Calculated properties

hexagonal SiGe [P-6m2, no. 187], +0.75% (10-10) biaxial strain
functional: GFN1-xTB (tight binding)
lowest q = 0 optical phonon frequency ν_opt (minus sign if imaginary): 50.75 cm⁻¹

monoclinic Pb2ZnO2Cl2 [C2/m, no. 12]
functional: DFT (LDA)
remark: doubtful: it includes the strain energy of another functional's geometry
E_f: -1.4 eV atom⁻¹